Simulation summary

Compound & System & Theory & Remark & Result \\
\hline
amorphous InGaZnO4 of low density (5.53 g/cm³) & Zn atom (bonded to 4 O; 3.83 Å from the defect) at interstitial H (charge -1; as a hydroxyl; nearest metals Ga at 2.4 Å, Zn at 2.5 Å, In at 3.1 Å, Ga at 3.4 Å and Zn at 3.6 Å) & HSE06 on r2SCAN geometries & such values missed their lab check; a learned potential made the glass; metals trap two of the electrons, and in HSE06 such forms are almost never as stable as charge +1; includes a lasting rearrangement of the glass & quadrupole coupling C_Q of ⁶⁷Zn 16.7 MHz \\
amorphous Ga-Zn oxide (Ga:Zn = 1:2) & Zn atom (bonded to 3 O; to 4 O without the defect; 1.52 Å from the defect) at an O vacancy (charge 0; the missing O was bonded to 1 Ga and 3 Zn; nearest metals Zn at 1.5 Å, Ga at 1.7 Å, Zn at 2.0 Å, Zn at 3.1 Å and Zn at 3.2 Å) & LAK on r2SCAN geometries & such values missed their lab check; a learned potential made the glass & quadrupole coupling C_Q of ⁶⁷Zn 35.0 MHz \\
amorphous indium gallium zinc oxide with an atomic ratio of In:Ga:Zn = 1:1:4 & Zn atom (bonded to 4 O; 2.80 Å from the defect) at an O vacancy holding one H (charge +1; as H on metal; the missing O was bonded to 4 Zn; nearest metals Zn at 1.9 Å, Zn at 2.1 Å, Zn at 2.4 Å, Zn at 2.8 Å and Zn at 2.9 Å) & LAK on r2SCAN geometries & such values missed their lab check; a learned potential made the glass & quadrupole coupling C_Q of ⁶⁷Zn 18.1 MHz \\
amorphous indium gallium zinc oxide with an atomic ratio of In:Ga:Zn = 1:3:2 & Zn atom (bonded to 4 O; 3.25 Å from the defect) at interstitial H (charge -1; as a hydroxyl; nearest metals Ga at 2.3 Å, Zn at 2.6 Å, Ga at 2.7 Å, Zn at 2.9 Å and Zn at 3.3 Å) & r²SCAN & such values missed their lab check; a learned potential made the glass; metals trap two of the electrons, and in HSE06 such forms are almost never as stable as charge +1 & quadrupole coupling C_Q of ⁶⁷Zn 40.2 MHz; field-gradient asymmetry η 0.43 \\
amorphous indium gallium zinc oxide with an atomic ratio of In:Ga:Zn = 1:3:6 & Zn atom (bonded to 5 O; 2.38 Å from the defect) at an O vacancy holding two H (charge +2; as one H on metal and a hydroxyl; the missing O was bonded to 1 In, 1 Ga and 2 Zn; nearest metals Ga at 1.9 Å, Zn at 2.0 Å, Zn at 2.2 Å, In at 3.1 Å and Ga at 3.5 Å) & r²SCAN & such values missed their lab check; a learned potential made the glass & quadrupole coupling C_Q of ⁶⁷Zn -18.2 MHz; field-gradient asymmetry η 0.48 \\
amorphous indium gallium zinc oxide with an atomic ratio of In:Ga:Zn = 5:1:6 & Zn atom (bonded to 4 O at 1.99 to 2.05 Å), undefected host, quenched structure no. 4 & r²SCAN & such values missed their lab check; a learned potential made the glass & quadrupole coupling C_Q of ⁶⁷Zn 15.7 MHz; field-gradient asymmetry η 0.48 \\
amorphous indium gallium zinc oxide with an atomic ratio of In:Ga:Zn = 3:1:2 & Zn atom (bonded to 4 O at 1.94 to 1.99 Å), undefected host, quenched structure no. 4 & r²SCAN & such values missed their lab check; a learned potential made the glass & quadrupole coupling C_Q of ⁶⁷Zn 11.4 MHz; field-gradient asymmetry η 0.42 \\
a-In-Zn-O (cation ratio In:Zn = 1:3) & Zn atom (bonded to 4 O; 3.12 Å from the defect) at an O vacancy holding one H (charge +1; as H on metal; the missing O was bonded to 2 In and 2 Zn; nearest metals In at 2.1 Å, Zn at 2.2 Å, In at 2.5 Å, Zn at 2.7 Å and Zn at 2.7 Å) & LAK on r2SCAN geometries & such values missed their lab check; a learned potential made the glass; the sign means little, as η is near 1 & quadrupole coupling C_Q of ⁶⁷Zn 19.7 MHz \\